Computed values

crystal & space group & case & method & E_surf [J m⁻²] \\
\hline
petzite Ag₃AuTe₂ & - & (110) face & r2SCAN+rVV10 & 0.46 \\
sulvanite-type Cu3VTe4 & P-43m & (100) surface & r2SCAN+rVV10 & 0.58 \\
ordered In₀.₇₅Ga₀.₂₅Bi & P4̄3m, no. 215 & (211) face & r2SCAN+rVV10 & 0.49 \\
HfCuGe & P6̄2m, no. 189 & (202̄1) face & r2SCAN & 1.53 \\